DFT results

When H4FeO2Cl2 in C2/m is calculated with HSE, the largest on-site spin moment is 3.411 μ_B.

We ran GGA-PBE on tetragonal Cu19 Fe2 Pd7 in P4mm and found that its largest on-site spin moment is 2.890 μ_B.

When monoclinic Cd2 Co1 Mg1 O4 in Cm (-4.5% strain along the [001] axis, no transverse cell relaxation) is calculated with HSEsol, the largest on-site spin moment is 2.407 μ_B.

We ran DFT-LDA on monoclinic manganese iodide in C2/m (+1.6% strain along the [010] axis, no transverse cell relaxation) and found that its largest on-site spin moment is 4.358 μ_B, its directionally averaged hole effective mass (harmonic mean) is 0.649 mₑ, its E(ε) − E(0) is 1.424 meV atom⁻¹ and its σ (uniaxial, tension positive) is 0.905 GPa. Experimentally, unstrained MnI2 (hexagonal, P-3m1) has an ordered moment of 4.6 μB (for Mn, neutron diffraction).